First-principles data

| formula | space group | theory | remark | energy of formation [eV/atom] |
|---|---|---|---|---|
| IrTeBr | C2/m | rev-vdW-DF2 | - | -0.31 |
| YAuSTe | R-3m | SG4 | doubtful: it includes the strain energy of another functional's geometry | -1.08 |
| MnCo₃ | P6₃/mmc | GAM | - | 0.06 |
| RbAlHf₂O₆ | P4/mmm | DFT (PBEsol) | - | -2.99 |